Simulation summary

Formula, Space group, System, Method, Remark, Result
AlI₃ on Al/Sc-terminated Al₃Sc(111) + 2.5 Me-amd/nm² precoverage, -, "2.03 nm² cell, Me-amd: N,N'-dimethylacetamidinate", rev-vdW-DF2, an adsorbed state may be short-lived; it may split as it lands, shortest aluminum-aluminum bond from adsorbate to surface 2.55 angstrom; smallest bond length between Al of the adsorbate and Sc of the surface 3.27 angstrom; smallest bond length between I of the adsorbate and Sc of the surface 3.14 angstrom; smallest bond length between I of the adsorbate and Al of the surface 3.24 angstrom; longest aluminum-iodine bond length in the adsorbate 2.80 angstrom
gaseous hydrogen cyanide (HCN), -, "N atom (bonded to C), gas phase, single molecule", CCSD(T) with a fixed core hole on r2SCAN+rVV10 geometries, -, XPS chemical shift of N 1s vs. N bonded to 3 H in NH₃(g) 1.25 eV
"Si(110), with one H on each top Si atom", -, "reaction Si-H* + AlMe3 → Si-AlMe2* + CH4 (ligand exchange on a hydrogen-ended surface), 1.25 nm² cell", HSE06-D3(BJ)//r2SCAN+rVV10 with a CCSD(T) cluster correction, not checked against measurements, "initial-state adsorption energy ΔE_ads (negative if energetically favourable) -0.49 eV; final-state energy with the by-product desorbed, referenced to the isolated reactants -0.68 eV; net energy change for adsorption plus surface reaction, starting from separated reactants and excluding product desorption -0.84 eV; gaseous product desorption energy 0.16 eV"
amorphous In-Ga oxide (In:Ga = 1:1), -, "Ga atom (bonded to 5 O; 3.72 Å from the defect) at an O vacancy holding two H (charge +2; as one H on metal and a hydroxyl; the missing O was bonded to 2 In and 2 Ga; nearest metals Ga at 2.0 Å, In at 2.3 Å, Ga at 2.3 Å, In at 3.0 Å and In at 3.3 Å)", r2SCAN meta-GGA, "not checked against measurements; a learned potential made the glass; without the cell's charged background, about 0.2 eV higher per unit of positive charge; with the core hole its sign may differ", "initial-state Ga 1s core-level binding energy shift relative to the Ga average in the defect-free film 0.32 eV; Ga 1s binding energy shift without final-state effects, relative to the same atom in the absence of the defect 0.07 eV"
a-GaZnO (Ga:Zn = 1:2), -, "O atom (neighbours Ga at 1.88 Å (which has 4 O), Zn at 1.92 Å (4 O), Zn at 2.05 Å (4 O), Zn at 2.18 Å (5 O)), no defects, quench #1, broadening = 1 eV, energy calibrated to expt. ZnO peak", r2SCAN with a full core hole, not checked against measurements; a learned potential made the glass, "σ_peak (O K-edge absorption, 1st of 3 peaks) 0.86 Mb; O K-edge XAS intensity at the top of peak 2 of 3 (as a cross section) 1.00 Mb; photoabsorption cross-section σ at the 3rd of 3 O K-edge peaks 0.66 Mb"
amorphous InGaZnO4 with 6.9 OH per nm², -, "band of the Hf-Cl stretch of Cl bonded to Hf (mixed with the motion of the slab's own bonds; one mode per cell) at the reacting site before the step O-HfCl3* + H2O → O-HfCl2(OH)* + HCl (earlier: HfCl4 binds at O-H and loses Cl as HCl), 1.2 nm² cell", r2SCAN+rVV10, "one small patch, and a learned potential made the glass; other bonds also changed, which the equation doesn't show", mean bond length ⟨r⟩ of the stretching bonds 2.322 angstrom; Cartesian spring constant between the bonded atoms along the internuclear axis 15.6 eV/Å²
rearranged form of amorphous Si3N4 with F and NH, -, "one impact of a neutral 50 eV Ar atom, incident at 30° from the normal, on a line that passes 1.59 Å from H 1.0 Å below the top and 1.66 Å from N 1.8 Å below the top, slab at 0 K", r2SCAN molecular dynamics, "the slab is thin for this impact; one trajectory, not a mean; a learned potential made the glass", kinetic energy of the atoms remaining in or on the target in the last MD frame (539 fs) 3.15 eV; net potential energy gained by the end of the 539 fs simulation 15.49 eV; time-integrated power lost through damping to the surrounding solid at the end of the 539 fs trajectory 31.74 eV
"hydroxylated α-Al2O3(0001), with 15.3 bridging OH per nm²", -, "reaction O-H* + YCp3 → O-Y(C5H5)2* + CpH (first ligand exchange), 1.37 nm² cell", r2SCAN+rVV10, -, ZPE contribution to E_a (from the adsorbed state) -0.14 eV; ZPE(TS) − ZPE(separated reactants) -0.19 eV; change in zero-point energy from isolated reactants to isolated products -0.07 eV
"free-standing Hf₀.₅Zr₀.₅O₂ slab (parent phase: polar orthorhombic Pca21, orientation: (011), cation layers: 8)", -, "alternating hafnium and zirconium planes, polar along c, strained +1.5% in both in-plane directions, both faces bare", r2SCAN+rVV10, not checked against measurements; it may have no barrier to the lower form; only metastable; the k-mesh can miss a band edge, IP of the P+ surface 4.70 eV; ionization energy (IE) at the face with negative polarization charge 6.34 eV; P+ surface electron affinity 1.79 eV; electron affinity χ of the negatively poled surface 3.43 eV; computed E_gap (counting any surface states) 2.91 eV
gaseous Rh(cyclo[CH2CHCHCHCHCH])(EtCp), -, -, ωB97M-V//ωB97X-D3(BJ), -, multiplicity of the most stable spin state 2
β-gallium oxide, "C2/m, No. 12", "substitutional Re impurity at the Ga site, charge +1, spin 3/2, on the Ga site with 6 O at a mean 2.00 Å, about Cs symmetry, nucleus: Ga with 4 O at 1.82 to 1.89 Å, 3.37 Å from the atom with the most spin", PBEsol on HSE06 geometries, -, C_Q(⁶⁹Ga) 19.5 MHz; integrated spin magnetization in the atom's Voronoi volume 0.007 electrons
the reaction cyclo[CCH2CH2CHCHCH2CHCH]* → cyclo[CCH2CH2CHCCH2CHCH]* + H* on Rh(100), -, -, optB88-vdW//rev-vdW-DF2, not checked against measurements, energy of reaction with all species adsorbed separately -0.19 eV
2H-aluminum nitride, -, "substitutional Ni impurity at the Al site, charge -2, spin 1/2, about Cs symmetry, nucleus: N with 3 Al at 1.81 to 1.83 Å and 1 Ni at 2.07 Å, 2.07 Å from the atom with the most spin, mean of 2 alike", DD-PBE0 on HSE06 geometries, "the sign means little, as η is near 1", ¹⁴N nuclear quadrupole coupling constant 0.43 MHz
hexagonal lanthanum oxide, -, "substitutional Zr impurity at the La site neighboring a substitutional Hf impurity at the La site, charge +1, spin 1/2, about Cs symmetry, nucleus: La with 7 O at 2.36 to 2.79 Å, 6.49 Å from the atom with the most spin, mean of 2 alike", HSE06 hybrid DFT, this charge is never the stable one; the isotropic part lacks core polarization, isotropic hyperfine constant a_iso of ¹³⁹La 14.2 MHz; axial component T of the ¹³⁹La A-tensor (A∥ = a_iso + 2T) -0.25 MHz
a Ge dangling bond (backed by three Ge) with added H near the interface of SiO2 on Ge(001), -, 1.0 Å into the Ge from interface 2, r2SCAN meta-GGA, one site in one model; this method missed its lab check, "equilibrium Ge-H bond length, charge state 0 1.520 angstrom; harmonic Ge-H stretching-mode wavenumber (q = 0) 2157 cm^-1; fundamental Ge-H stretch frequency (anharmonic), charge state 0 2091 cm^-1; harmonic vibrational frequency of the Ge-D stretch, charge 0 1536 cm^-1; anharmonically corrected Ge-D stretch wavenumber for charge state 0 1503 cm^-1"
rock salt magnesium oxide, -, "substitutional Nb impurity at the Mg site, charge +1, spin 1, about D4h symmetry, nucleus: O with 1 Nb at 2.11 Å and 5 Mg at 2.12 to 2.15 Å, 2.11 Å from the atom with the most spin, mean of 4 alike", HSE06 hybrid DFT, -, isotropic hyperfine parameter a for ¹⁷O 0.19 MHz; electron–nuclear dipolar coupling constant T for ¹⁷O (A∥ = A_iso + 2T) -3.75 MHz; eQV_zz/h at the ¹⁷O nucleus 1.14 MHz; asymmetry parameter of the electric-field-gradient (EFG) tensor 0.27; integrated spin magnetization in the atom's Voronoi volume 0.058 electrons; atomic p spin population ρ_p (PAW sphere) 0.017 electrons
the reaction Ni(Me-amd)* → Ni(CH3NC(CH3)NCH2)* + H* on Al-terminated Ni2Al3(10-11), -, "Me-amd: N,N'-dimethylacetamidinate", RPBE//rev-vdW-DF2, this method puts whole depositions too far uphill, energy of reaction with all species adsorbed separately -0.11 eV
near-interface Si_Al plus H in an a-Al₂O₃/a-InGaZnO₄ stack, -, 0.9 Å from interface 1 on the amorphous Al₂O₃ side, r2SCAN meta-GGA, one site in one model; one charge is only metastable; the passivant doesn't stay bonded at the defect; the same calculation in HSE06 missed its lab check, (+2/0) charge transition level above the VBM of amorphous InGaZnO₄ 2.74 eV
bixbyite In2O3, Ia-3, "Sn on In's site next to a vacancy of O, on the In site with 6 O neighbours at a mean 2.19 Å, net spin 0 μB at charge +3 and 1 μB at charge +2", HSE06 hybrid DFT, one charge is never the lowest (negative U); the pair isn't bound at some charges, (3+/2+) charge transition level above the VBM 2.20 eV; (3+/2+) charge transition level below the CBM 0.41 eV
OSG (SiCOH) with one methyl group per three Si atoms (modeled as Si₃₀C₁₀O₅₅H₃₀), -, "reaction Si-CH3 + HBr → Si-Br + CH4 of one molecule with one Si-CH3 bond, scissile bond of 1.83 Å chosen to give a low-energy transition structure, attacked Si center bearing 3 O and 1 C, departing C bearing 3 H and 1 Si, angled 110°, 110° and 112° from that bond", PBE0-D3(BJ) on r2SCAN+rVV10 geometries, the same calculation in r2SCAN+rVV10 missed its lab check on reaction energies; the glass is a bond-switching model, "reaction energy E_rxn (w.r.t. the isolated molecule and bare glass, by-product outgassed, negative if downhill) -0.91 eV"
In at the coincidence interface of Cu(111) with two sheets of graphene, -, "one solute atom per 0.66 nm², matched at 12:13 surface cells, rotated by 16.1°, graphene strained by -1.5% and -1.5%", r2SCAN+rVV10, "the same calculation in r2SCAN missed its lab check; an idealized interface, with no sites tried inside the graphene", "change in Griffith work of interfacial separation per solute atom (Rice-Wang, negative if embrittling), solute on the copper fracture surface -0.29 eV; change in work of separation per area for cleavage that leaves the solute on copper -0.07 J m-2"
"unsaturated bond on a Si atom bonded to three O atoms, close to the interface of SiO₂ on Si₀.₅Ge₀.₅(001) strained to match Si", -, "3.6 Å into the amorphous SiO2 from interface 2, total charge 0, reaction: Si-H + HCl → Si-Cl + H2", HSE06 hybrid DFT, one path at one site in one model; the products have a lower arrangement; not checked against measurements, reverse barrier 2.06 eV; E_FS − E_IS -0.39 eV
a-InGaO (In:Ga = 1:5), -, "Ga atom (with a share of the trapped electrons; neighbours O at 1.93, 1.94 and 2.00 Å; nearest metal Ga at 2.41 Å; 2.58 Å from the defect) at interstitial H (charge -1; as a hydroxyl; nearest metals Ga at 2.3 Å, Ga at 2.5 Å, Ga at 2.6 Å, Ga at 2.7 Å and Ga at 2.9 Å)", r2SCAN ΔSCF, "not checked against measurements; a learned potential made the glass; metals trap two of the electrons, and in HSE06 such forms are almost never as stable as charge +1; includes a lasting rearrangement of the glass; without the cell's charged background, about 0.2 eV higher per unit of positive charge", ΔBE(Ga 2p) relative to the Ga mean in the defect-free film -0.42 eV
near-interface N vacancy with incorporated F in the Si₃N₄/Si(001) stack, -, 3.7 Å from interface 1 on the amorphous Si₃N₄ side, HSE06 hybrid DFT, one site in one model; not checked against measurements, "F binding energy (positive if bound) relative to interstitial F 4.5 Å into amorphous Si₃N₄, Fermi level at the VBM of Si 2.48 eV; F dissociation energy to an interstitial site 4.5 Å into a-Si₃N₄, E_F at the silicon midgap (positive if bound) 2.08 eV; F dissociation energy to an interstitial site 4.5 Å into a-Si₃N₄, E_F at the Si CBM (positive if bound) 1.18 eV"